r2SCAN+rVV10 gives AlN(0001), with three F for every four top Al atoms, after adsorbing 2.0 HF per nm² (1.00 nm² cell) (remark: a rebuilt layer, which a real surface needn't reach; from a provisional projection; the polar slab has an unscreened field) an avg. ICOHP of intact Al–F/Al–N back bonds, before modification, surface Al binding 1 added F of -5.26 eV and a modified-surface average ICOHP of uncleaved back bonds to fluorine and nitrogen, for surface aluminum bound to 1 of the introduced fluorine atoms of -5.57 eV.